LaCo2Si2 [P4/nmm, no. 129] / r2SCAN / principal EFG component V_zz at the La site: 3.60 ×10²¹ V/m² / lanthanum electric field gradient (EFG) asymmetry parameter: 0.30 / La quadrupolar coupling magnitude: 17.9 MHz / highest NQR transition frequency for La: 3.81 MHz
K2CeAg2Se4 [C2/m, no. 12] / r²SCAN+rVV10 / principal EFG component V_zz at the K site: -0.53 ×10²¹ V/m² / potassium electric field gradient (EFG) asymmetry parameter: 0.13 / K quadrupolar coupling magnitude: 0.773 MHz / highest NQR transition frequency for K: 0.387 MHz / principal EFG component V_zz at the Ag site: 1.09 ×10²¹ V/m² / silver electric field gradient (EFG) asymmetry parameter: 0.87
Ag3SnF7 [Cm] / r2SCAN / principal EFG component V_zz at the Sn site: 2.86 ×10²¹ V/m² / tin electric field gradient (EFG) asymmetry parameter: 0.45
ScMg5Pd2 [Immm, no. 71] / r2SCAN / principal EFG component V_zz at the Sc site: 4.62 ×10²¹ V/m² / scandium electric field gradient (EFG) asymmetry parameter: 0.04 / Sc quadrupolar coupling magnitude: 24.6 MHz / highest NQR transition frequency for Sc: 5.27 MHz / principal EFG component V_zz at the Pd site: 1.64 ×10²¹ V/m² / palladium electric field gradient (EFG) asymmetry parameter: 0.54